1. CaLa2ZrSe6 (P21/c): r2SCAN meta-GGA formation energy -2.09 eV/atom
2. hexagonal CdTe (#186): HSE06+D3 formation energy -0.47 eV/atom; vs experiment: CdTe (F-43m): formation enthalpy = -92.5 kJ/mol, or -0.479 eV/atom (single crystal, 298 K)
3. ZnV2O4 (I41/a): r2SCAN+U formation energy -2.34 eV/atom
4. CoPd3S (R-3c): r2SCAN meta-GGA formation energy -0.12 eV/atom
5. W2Mo2CH2 (#55): r2SCAN meta-GGA formation energy -0.03 eV/atom
6. Th2Sc (#71): r2SCAN meta-GGA formation energy 0.03 eV/atom
7. Ca2PbSnTeSe3 (#160): r2SCAN+rVV10 formation energy -1.36 eV/atom
8. Ag4Fe2Mo3O14 (#160): r2SCAN+U formation energy -1.41 eV/atom
9. Zn2GaAsN4 (I-42m): r2SCAN meta-GGA formation energy -0.23 eV/atom
10. AcMn2Si2 (#139): r2SCAN meta-GGA formation energy -0.56 eV/atom
11. BiBO3 (#167): r2SCAN+rVV10 formation energy -2.01 eV/atom
12. Au2O3Se3S (P21): r2SCAN+rVV10 formation energy -0.51 eV/atom
13. NbSe (#11): r2SCAN+rVV10 formation energy -0.88 eV/atom
14. AgCuSF6 (#1): r2SCAN+rVV10 formation energy -1.62 eV/atom
15. BiNbO4 (#52): r2SCAN meta-GGA formation energy -2.30 eV/atom
16. FePdSnGeS4 (Pc): r2SCAN+rVV10 formation energy -0.46 eV/atom
17. PdSiS3 (#51): rev-vdW-DF2 formation energy -0.55 eV/atom
18. Cu9Ge (#5): r2SCAN meta-GGA formation energy 0.00 eV/atom
19. Ba2CaRuSb3 (#11): r2SCAN meta-GGA formation energy -0.94 eV/atom
20. Gd3In5O12 (#230): r2SCAN meta-GGA formation energy -2.47 eV/atom
21. W2RuSi3 (#143): r2SCAN meta-GGA formation energy -0.31 eV/atom
22. Sr2RhSe3F (Pc): r2SCAN meta-GGA formation energy -2.04 eV/atom
23. CuIn2Si2N5 (#166): r2SCAN meta-GGA formation energy -0.30 eV/atom
24. SrGe4 (#164): r2SCAN+rVV10 formation energy -0.33 eV/atom
25. NbPdZn2 (C2/m): r2SCAN meta-GGA formation energy -0.30 eV/atom
26. NaMg2Cr2F14 (C2/m): r2SCAN+U formation energy -2.96 eV/atom
27. Fe3In2GaO9 (#193): r2SCAN+U formation energy -1.82 eV/atom
28. In2GeS5 (#44): r2SCAN+rVV10 formation energy -0.62 eV/atom
29. CaSiF6 (#225): r2SCAN+rVV10 formation energy -3.79 eV/atom; vs experiment: CaSiF6 (tetragonal): formation enthalpy = -2824 kJ/mol, or -3.659 eV/atom (298.15 K)
30. Mg4In2O6(O2) (#14): r2SCAN meta-GGA formation energy -2.27 eV/atom
31. CoF3 (#140): r2SCAN+U formation energy -2.11 eV/atom; vs experiment: CoF3 (R-3c): formation enthalpy = -187 kcal/mol (single crystal, 298 K)
32. wurtzite-derived Mg2SbN3 (#36): r2SCAN meta-GGA formation energy -0.53 eV/atom